{"formula": "zinc on the silicon site near the interface of a-SiO2 on a-InGaZnO4", "case": "1.0 Å into the amorphous SiO2 from interface 1, at a site bonded to 4 O", "xc": "TASK", "remark": "one site in one model; includes a wider rearrangement of the stack; involves a charge at which the stack's own anions bond to each other; not converged with the cell's size; the same calculation in HSE06 missed its lab check", "Fermi level above the amorphous InGaZnO4 VBM at which charge states +2 and +1 have equal formation energy [eV]": 0.48, "Fermi level above the amorphous InGaZnO4 VBM at which charge states +1 and -2 have equal formation energy [eV]": 0.51}